Computed values

- Ag2HfTeO6 (Fm-3m): DFT (r2SCAN) mean electron effective mass 0.33 electron masses
- sodium lithium aluminum hydride (Na2LiAlH6) (R-3): DFT (r2SCAN) mean electron effective mass 0.52 electron masses
- cesium copper sulfide (CsCuS) (Cmcm): r2SCAN+rVV10 mean electron effective mass 0.38 electron masses
- tantalum palladium selenide (Ta2Pd3Se8) (Pbam): DFT (r2SCAN) mean electron effective mass 0.56 electron masses
- CaMnTi(PO4)3 (Cc): r2SCAN+U mean electron effective mass 1.30 electron masses
- NaV(SO4)2 (R-3): r2SCAN+U mean electron effective mass 17.00 electron masses
- Ca8Mn5Ti3O24 (P4/mmm): r2SCAN+U mean electron effective mass 0.41 electron masses
- actinium manganese iridium oxide (Ac2MnIrO8) (P-1): r2SCAN+U mean electron effective mass 3.00 electron masses